* Pb3HgTe4 (C2/m): GFN1-xTB (tight binding) bulk modulus 86 GPa
* CaMg2Pt2 (I4/mmm): DFT-PBEsol bulk modulus 80 GPa
* WGeO4 (I41md): DFT-PBEsol bulk modulus 100 GPa
* HfO2 (P42/nmc), at 7.5 GPa: DFT-r2SCAN bulk modulus 245 GPa [experimental value: HfO2 (PbCl2 type, Pnma) at ambient pressure: bulk modulus = 340 GPa]
* Sr2AuAg (P4/mmm): PET-OMAD-S (machine-learned potential) bulk modulus 37 GPa
* TiMoSSe3 (P3m1): HSE06+D3(BJ) bulk modulus 60 GPa
* Ba2Au2Zn (Immm): PET-OMat-S (machine-learned potential) bulk modulus 30 GPa
* CuInSTe (I212121): PET-MAD-S 1.6 (machine-learned potential) bulk modulus 57 GPa
* Cu3Au2Sn (C2/m): DFT-r2SCAN bulk modulus 113 GPa
* AgHg2GaTe4 (I-42m): PET-OMAD-S+D3(BJ) (machine-learned potential) bulk modulus 48 GPa
* TaRhP (P-62m): MACE-MPA-0 (machine-learned potential) bulk modulus 237 GPa
* CuGa3As2Se2 (P-4m2): DFT (LDA) bulk modulus 74 GPa